Calculated properties

[r2SCAN ΔSCF on r2SCAN+rVV10 geometries] clean (10-10) surface of AlN, surface Al atom (bonded to 3 N, and to C of the adsorbate; 0.2 Å above the adsorbate-free surface's top heavy atom) beside reacted SiMe4 (split into C3H9Si (on Al and N) and CH3 (on Al)), surface coverage 1.08 nm⁻² (remark: its lab check passed, but had no case like this; other products may be lower): ΔBE(Al 2p3/2) vs. the substrate peak = 0.32 eV, initial-state component of the Al 2p3/2 binding energy shift with respect to the substrate line = 0.18 eV, Al 2p3/2 final-state shift vs. the substrate line = 0.14 eV
[r2SCAN ΔSCF on r2SCAN+rVV10 geometries] clean (110) surface of RuAl, Al atom (in AlCl2; bonded to 2 Cl, and to 2 Ru of the surface) of reacted AlCl3 (split into AlCl2 (on Ru) and Cl (on Al and Ru)), surface coverage 1.00 nm⁻² (remark: its lab check passed, but had no case like this; other products may be lower): ΔBE(Al 2p3/2) vs. the substrate peak = 1.72 eV, initial-state component of the Al 2p3/2 binding energy shift with respect to the substrate line = 1.59 eV, Al 2p3/2 final-state shift vs. the substrate line = 0.13 eV
[PBEsol ΔSCF on r2SCAN+rVV10 geometries] clean (0001) face of Al2O3 in the alpha phase, surface Al atom (bonded to 5 O; 1.5 Å below the adsorbate-free surface's top heavy atom; one of 2 alike) beside reacted SiHCl3 (split into Cl2HSi (on Al and O) and Cl (on Al)), surface coverage 0.73 nm⁻² (remark: its lab check passed, but had no case like this; other products may be lower): ΔBE(Al 2p3/2) vs. the substrate peak = 0.22 eV
[RPBE ΔSCF on r2SCAN+rVV10 geometries] bare NiAl(110), surface Al atom (bonded to 6 Ni and 4 Al, and to O of the adsorbate; 0.1 Å above the adsorbate-free surface's top heavy atom; one of 2 alike) beside intact adsorbed HCHO, coverage 1.08 per nm² (remark: its lab check passed, but had no case like this): ΔBE(Al 2p3/2) vs. the substrate peak = 0.39 eV
[HSE06 ΔSCF on r2SCAN+rVV10 geometries] dried a-SiO2 slab with a free OH coverage of 1.4 nm⁻² and strained Si exposed at the surface, Al atom (bonded to 3 Cl, and to O of the surface) of intact adsorbed AlCl3, surface coverage 0.69 nm⁻² (remark: not checked against measurements; one small patch, and a learned potential made the glass; the surface is metastable, as it has a lower form; at best metastable, as a reacted form is lower): Al 2p3/2 XPS peak shift in binding energy, referenced to Al with 3 bonded Cl neighbours in AlCl3 vapour = -1.83 eV